First-principles data

Compound; Symmetry; Functional; Result
In₃SnO₆; R3̄; r2SCAN; "Im ε_inter at ħω = 3 eV 0.09; Im ε_inter at ħω = 5 eV 1.2"
AgSn₂Bi; P4/mmm; r2SCAN+rVV10; "Im ε_inter at ħω = 0.5 eV 141; Im ε_inter at ħω = 0.75 eV 60; Im ε_inter at ħω = 1 eV 54; Im ε_inter at ħω = 1.25 eV 43; Im ε_inter at ħω = 1.5 eV 27; Im ε_inter at ħω = 2 eV 23"